Q: What does G0W0@ωB97X-D3(BJ)//ωB97X-D3(BJ) give for gaseous Ti(C5Me5)H3 (name: trihydrido(pentamethylcyclopentadienyl)titanium) (remark: not checked against measurements)?
A: The electron binding energy of occupied level 1, numbered downward from the highest with degenerate levels taken together is 8.7 eV, the electron binding energy of occupied level 2, numbered downward from the highest with degenerate levels taken together is 9.7 eV, the electron binding energy of occupied level 3, numbered downward from the highest with degenerate levels taken together is 10.1 eV, the electron binding energy of occupied level 4, numbered downward from the highest with degenerate levels taken together is 12.0 eV, the electron binding energy of occupied level 5, numbered downward from the highest with degenerate levels taken together is 12.3 eV and the electron binding energy of occupied level 6, numbered downward from the highest with degenerate levels taken together is 13.0 eV.

Task: estimate the optB88-vdW//rev-vdW-DF2 result for HfH(NH)F* → HfHF* + NH* on Hf/N-terminated HfN(100) (remark: this method puts whole depositions too far uphill).
Answer: energy change of the surface reaction, each species adsorbed on its own 1.72 eV

Task: estimate the LAK result for interstitial N in an amorphous HfO2/amorphous SiO2 stack between TiN(001) electrodes with 1.7 extra O per nm² (in the electrode's outer plane at interface 2 (with the amorphous SiO2), 8.6×10¹³ per cm²) (remark: one site in one model; only its sign was checked against measurements).
Answer: electron barrier shift (positive for an increase in effective work function) 0.06 eV

Q: What does DFT-r2SCAN give for vacancy-mediated Ge diffusion on the Si sublattice in 3C-SiC in F-43m (path: the lowest for long-range travel, charge -1) (remark: a change of spin could lower the barrier; a rival form or path lies close; not checked against measurements)?
A: The activation volume for migration (positive when the barrier increases with pressure) is -0.1 Å^3, the strain derivative of the migration barrier for biaxial strain in the (001) plane (tensile positive), minimum over orientations is -80 meV/%, the maximum ∂Em/∂ε_biax over orientations, (001) plane, tensile strain positive is 146 meV/%, the minimum strain derivative of the migration barrier over orientations, uniaxial stress along [110] (tensile strain positive) is -43 meV/% and the upper limit over orientations of the slope of hopping barrier versus tensile strain, uniaxial loading along [110] is 132 meV/%.

Task: estimate the r2SCAN on HSE06 geometries result for Tc incorporated on the Zr sublattice in m-ZrO2 (charge +2, spin 1/2, about C1 symmetry, nucleus: O with 1 Tc at 2.15 Å, 3 Zr at 2.18 to 2.31 Å and 2 O at 2.38 to 2.44 Å, 2.15 Å from the atom with the most spin) (remark: in a test radical the isotropic part was over 25% off the all-electron value).
Answer: isotropic ¹⁷O HFCC 0.88 MHz and electron–nuclear dipolar coupling constant T for ¹⁷O (A∥ = A_iso + 2T) 2.54 MHz

Task: estimate the LAK on r2SCAN geometries result for an O atom (bonded to 2 Ga and 1 Zn; 3.16 Å from the defect) at an O vacancy (charge +2; the missing O was bonded to 2 Ga and 1 Zn; nearest metals Ga at 1.9 Å, Zn at 2.6 Å, Ga at 2.6 Å, Ga at 3.3 Å and Zn at 3.4 Å) in amorphous In-Ga-Zn oxide (In:Ga:Zn = 1:3:2) (remark: such values missed their lab check; a learned potential made the glass).
Answer: ¹⁷O QCC (C_Q) -4.17 MHz

Task: estimate the rev-vdW-DF2 result for the reaction Ni(CH2CHCH2)2* → Ni(CH2CHCH2)(CH2CCH2)* + H* on Ni-terminated δ-Ni2Si(100) (axes b < a < c) precovered with 7.6 H per nm² (surface cell area 1.05 nm²) (remark: this method missed its lab check on clean surfaces' barriers; the layer rearranges into a higher form than its reference, and a lower one may exist; the barrier may be too low, as DFT didn't follow the whole path).
Answer: intrinsic activation energy of the surface step, from the adsorbed reactant 1.00 eV and transition-state energy relative to the gas-phase reactant -1.38 eV

Q: What does PBEsol on HSE06 geometries give for S incorporated on the O sublattice in ordered Hf0.5Zr0.5O2 in Pc (polar orthorhombic phase, Hf and Zr in alternate (001) planes, charge +1, spin 1/2, on the O site with 2 Hf and 1 Zr at a mean 2.11 Å, about C1 symmetry, nucleus: Zr with 6 O at 2.03 to 2.35 Å and 1 S at 2.50 Å, 2.5 Å from the atom with the most spin) (remark: this charge is never the stable one)?
A: The quadrupole interaction constant eQV_zz/h for zirconium-91 is -35.9 MHz and the ∫(ρ↑ − ρ↓) dV over the atom's Voronoi cell is -0.004 electrons.